Task: estimate the ωB97M-V//ωB97X-D3(BJ) result for the gas-phase dissociation [(LiH)2]⁺ → LiH⁺ (as loosely held pieces) + LiH (remark: not checked against measurements).
Answer: E<sub>diss</sub> at 0 K 2.53 eV

Q: What does ωB97M-V//ωB97X-D3(BJ) give for the gas-phase dissociation WO2(OEt)2⁺ → WO2(OEt) + OEt⁺ (rearranged) (remark: not checked against measurements)?
A: The E<sub>diss</sub> at 0 K is 0.96 eV.

Task: estimate the ωB97M-V//ωB97X-D3(BJ) result for the gas-phase dissociation IrMeF3⁺ → IrF3⁺ + CH3 (remark: not checked against measurements; includes a large, rough spin-orbit shift; a ground state's spin is unsure).
Answer: E<sub>diss</sub> at 0 K 3.30 eV

Task: estimate the ωB97M-V//ωB97X-D3(BJ) result for formation of the O⁺ fragment ion from gaseous IrOBr⁺ by neutral loss of IrBr (remark: not checked against measurements).
Answer: E<sub>diss</sub> at 0 K 8.77 eV

Task: estimate the ωB97M-V//ωB97X-D3(BJ) result for the gas-phase dissociation SnH2(OMe2)⁻ (in loosely held pieces) → SnH(OMe2)⁻ (as loosely held pieces) + H (remark: not checked against measurements).
Answer: E<sub>diss</sub> at 0 K 2.67 eV

Task: estimate the ωB97M-V//ωB97X-D3(BJ) result for the gas-phase dissociation Ru(NMe2)2⁺ → Ru(NMe2)⁺ + NMe2 (remark: not checked against measurements; a ground state's spin is unsure).
Answer: E<sub>diss</sub> at 0 K 3.13 eV

Q: What does ωB97M-V//ωB97X-D3(BJ) give for the gas-phase dissociation Pd(allyl)(NH2)⁺ → Pd(allyl) + NH2⁺ (remark: not checked against measurements; unsure, as CCSD(T) disagrees)?
A: The E<sub>diss</sub> at 0 K is 6.50 eV.

Q: What does ωB97M-V//ωB97X-D3(BJ) give for the Pb(OH)⁻ + OH dissociation channel of gas-phase Pb(OH)<sub>2</sub>⁻ (remark: not checked against measurements)?
A: The E<sub>diss</sub> at 0 K is 3.37 eV.

Task: estimate the ωB97M-V//ωB97X-D3(BJ) result for the reaction GaH<sub>2</sub>(OH<sub>2</sub>)⁺(g) → GaH(OH<sub>2</sub>)⁺(g) + H(g) (remark: not checked against measurements).
Answer: E<sub>diss</sub> at 0 K 3.37 eV

Q: What does ωB97M-V//ωB97X-D3(BJ) give for the gas-phase dissociation n-C4F9⁻ → 1-C4F8⁻ + F (parent molecule: nonafluorobutyl radical) (remark: not checked against measurements)?
A: The E<sub>diss</sub> at 0 K is 4.19 eV.

Q: What does ωB97M-V//ωB97X-D3(BJ) give for the gas-phase dissociation InCl(OMe)⁻ → InCl + OCH3⁻ (remark: not checked against measurements)?
A: The E<sub>diss</sub> at 0 K is 2.50 eV.

Task: estimate the ωB97M-V//ωB97X-D3(BJ) result for the gas-phase dissociation SbHMe⁻ → SbH + CH3⁻ (remark: not checked against measurements).
Answer: E<sub>diss</sub> at 0 K 3.24 eV